formula	space group	case	theory	remark	formation energy [eV]
La2IrNi4Sb3	P-4m2	neutral Ni vacancy (site 1 of 3), 30-atom cell, from the pure elements	DFT-PBEsol	-	0.4
TlSbO3	R-3	neutral v_O defect, 30-atom cell, chemical potentials of the pure elements	DFT-r2SCAN	-	3.8
YAu2Al4Si	P4/nmm	neutral Au_Si defect, 32-atom cell, chemical potentials of the pure elements	r²SCAN+SOC	doubtful: it includes the strain energy of another functional's geometry	-0.5
FeIr5	Cmmm	neutral v_Ir defect (site 1 of 3), 48-atom host supercell, Ir-rich regime	MACE-MPA-0 (machine-learned potential)	-	2.1
Co4PtNi	P6/mmm	neutral Co-on-Pt antisite, 36-atom cell, from the pure elements	DFT-r2SCAN	-	0.7
MgAg2TeSe4	Imma	neutral Se_Ag defect (site 1 of 2), 32-atom cell, chemical potentials of the pure elements	BLYP	doubtful: it includes the strain energy of another functional's geometry	0.7
In2Al4PSb5	P1	neutral v_Al defect (site 4 of 4), 24-atom cell, chemical potentials of the pure elements	BEEF-vdW	doubtful: it includes the strain energy of another functional's geometry	2.4
Cd2Sn2AsSb3	C2	neutral Cd_As defect, 32-atom cell, chemical potentials of the pure elements	PET-OMat-S (machine-learned potential)	-	1.0
Ag2CrGaO4	C2/m	neutral v_O defect (next to 1 Ag and 3 Ga), 32-atom cell, chemical potentials of the pure elements	DFT-HSE06	doubtful: it includes the strain energy of another functional's geometry	4.0
La4BiAs2Se	P2/m	neutral As_Se defect, 32-atom cell, chemical potentials of the pure elements	DFT-PBEsol	-	1.1
Pt4Ni3Al2	C2/m	neutral v_Ni defect (next to 4 Al and 8 Pt), 36-atom cell, chemical potentials of the pure elements	DFT-PBEsol	-	0.6
In3GaAl2N6	R3	neutral Al_In defect, 24-atom cell, chemical potentials of the pure elements	r²SCAN+D3(BJ)	-	-3.3
PtAu2	I4/mmm	neutral Au_i defect, 27-atom host supercell, Pt-rich regime	DFT-r2SCAN	doubtful	5.8
Ta4Mo3	I4/mmm	neutral v_Ta defect (8-fold site), 35-atom host supercell, Mo-rich regime	DFT-HSE06	doubtful: it includes the strain energy of another functional's geometry	5.0
Ba3Ag8Ga3	P-1	neutral v_Ag defect (next to 4 Ag, 5 Ba and 1 Ga), 28-atom cell, chemical potentials of the pure elements	DFT-HSE06	doubtful: it includes the strain energy of another functional's geometry	0.3
La2Ni3GaGe4	P-4m2	neutral Ge-on-Ni antisite (4-fold site), 30-atom cell, from the pure elements	GAM	doubtful: it includes the strain energy of another functional's geometry	0.7
Ni4AuIn	F-43m	neutral v_Ni defect, 24-atom cell, chemical potentials of the pure elements	r²SCAN+rVV10	doubtful	0.5
Ga2AlBP4	P3m1	neutral P_Al defect, 32-atom cell, chemical potentials of the pure elements	DFT-PBEsol	doubtful	2.2
Ge2BiSbSe5	Cm	neutral v_Sb defect, 36-atom cell, chemical potentials of the pure elements	DFT-PBEsol	-	1.5
BaAgGa3	I4mm	neutral Ba vacancy, 25-atom cell, from the pure elements	DFT-HSE06	doubtful: it includes the strain energy of another functional's geometry	3.5
Hf2Zr2TiSe10	P3m1	neutral Zr-on-Hf antisite (site 1 of 2), 45-atom cell, from the pure elements	DFT (LDA)	doubtful: it includes the strain energy of another functional's geometry	-0.1
TaNb4Ga3	C2/c	neutral v_Ta defect, 32-atom cell, chemical potentials of the pure elements	DFT-HSE06	doubtful: it includes the strain energy of another functional's geometry	2.6
CaMn6As4	P-6m2	neutral Ca_As defect (9-fold site), 33-atom cell, chemical potentials of the pure elements	DFT (LDA)	not the ground state; doubtful: it includes the strain energy of another functional's geometry	3.9
In5GaP2Sb4	Cm	neutral v_In defect (site 3 of 5), 24-atom cell, chemical potentials of the pure elements	DFT-r2SCAN	-	2.9
AgIn2	Fm-3m	neutral v_Ag defect, 24-atom host supercell, Ag-rich regime	SOGGA	doubtful: it includes the strain energy of another functional's geometry	0.8
NiAsS	P2_13	neutral v_S defect, 24-atom cell, chemical potentials of the pure elements	BEEF-vdW	-	1.8
ordered Zr0.25Ti0.75Fe	P4/mmm	neutral Ti_Zr defect, 32-atom cell, chemical potentials of the pure elements	MACE-MPA-0 (machine-learned potential)	-	-0.7
FePt2Ni5	Cmmm	neutral Pt_Ni defect (site 1 of 3), 32-atom cell, chemical potentials of the pure elements	DFT-r2SCAN	doubtful: it includes the strain energy of another functional's geometry	0.2
SrP4	P2_1/c	neutral P_i defect, 30-atom host supercell, P-rich regime	DFT-r2SCAN	-	1.1
Nb2CP MAX phase	-	neutral v_C defect, 32-atom cell, chemical potentials of the pure elements	rSCAN	doubtful: it includes the strain energy of another functional's geometry	1.5
CrRh6Ga	P4/mmm	neutral Ga-on-Rh antisite (next to 4 Ga and 8 Rh), 32-atom cell, from the pure elements	MACE-MPA-0 (machine-learned potential)	-	-0.4
Sc6IrSb2	P31m	neutral Sb_Sc defect (11-fold site), 27-atom cell, chemical potentials of the pure elements	rMS-RPBEl	doubtful: it includes the strain energy of another functional's geometry	0.7